Computed values

r2SCAN+rVV10 run on Pt₂InSe₃ (R-3m, no. 166) finished: theoretical Eg = 0.00 eV
r2SCAN+rVV10 run on AuScO2 (P63/mmc) finished: E_form = -2.46 eV per atom